| compound | space group | case | theory | remark | defect formation enthalpy ΔH_f [eV] |
|---|---|---|---|---|---|
| monoclinic Sr₃MgAg₈ | Cm, #8 | Srᵢ⁰, 36-atom cell, μ_i = μ_i(pure element) | HSE06 | doubtful: it includes the strain energy of another functional's geometry | 1.60 |